Computed values

Li2Zn2GaSb (Pm), neutral Ga-on-Sb antisite (next to 6 Li and 5 Zn), 36-atom cell, from the pure elements; PBE+D3(BJ) (remark: doubtful: it includes the strain energy of another functional's geometry); defect formation energy: 0.57 eV
tetragonal Ta₄N₅ (I4/m), V_N⁰ (5-fold site), 36-atom host supercell, Ta-rich regime; PET-MAD-S 1.6 (machine-learned potential); defect formation energy: 0.12 eV
shandite-type Ni₃In₂S₂, V_Ni⁰, 28-site supercell; r2SCAN meta-GGA; DOS within ~0.4 eV of EF: 0.390 states/eV per atom
rhombohedral Ta₄NbC₅ (R3̄m); r2SCAN meta-GGA; DOS within ~0.4 eV of EF: 0.323 states/eV per atom
hexagonal TaTiAl₆ (P6̄m2); DFT (PBE); DOS within ~0.4 eV of EF: 0.558 states/eV per atom
tetragonal ZrSiTe (P4/nmm), V_Zr⁰, 24-site supercell; DFT (PBEsol); computed energy gap between occupied and unoccupied states: 0.000 eV
A15 Ti3Ir (Pm-3n), neutral Ir vacancy, 32-atom cell; DFT (PBE); DOS within ~0.4 eV of EF: 1.373 states/eV per atom
Na2HgO2 (I4/mmm), (110) surface, 4.9 Å film; DFT (PBE); surface formation energy: 0.22 J m⁻²